Calculations on MoTi2NbB4 [No. 38] with r²SCAN yield a N(E) within ~0.2 eV of EF of 0.301 states/eV per atom.